According to r²SCAN, an O atom (neighbours In at 2.15 Å (which has 6 O), In at 2.18 Å (5 O), In at 2.21 Å (5 O), In at 2.26 Å (5 O), Zn at 2.47 Å (4 O); 2.55 Å from the defect) at interstitial H (charge -1; as H on metal; nearest metals Zn at 1.7 Å, In at 1.9 Å, Zn at 2.9 Å, In at 2.9 Å and In at 3.4 Å) in InGaZnO4 (amorphous, low density, 5.53 g/cm³) (remark: not checked against measurements; a learned potential made the glass; usually not the lowest form at this charge; without the cell's charged background, about 0.2 eV higher per unit of positive charge; with the core hole its sign may differ) has an initial-state chemical shift of the O 1s binding energy from its mean in the defect-free film of -0.77 eV and an initial-state ΔBE(O 1s) vs. the same atom without the defect of -0.52 eV.